{"formula": "normal Si-O bond in the near-interface region of SiO2 on the polar faces of GaN", "case": "1.3 Å into the amorphous SiO2 from interface 1, the Ga face, (0001), of GaN against SiO2, total charge 0, reaction: among the atoms of Si-O + HCl, a step that breaks O-H and forms O-H", "xc": "DFT (r2SCAN)", "remark": "one path at one site in one model; not checked against measurements", "relative energy of the initial state (zero: separated neutral site and HCl gas molecule) [eV]": -1.25, "ΔEFS vs. neutral site + HCl(g) [eV]": -1.45}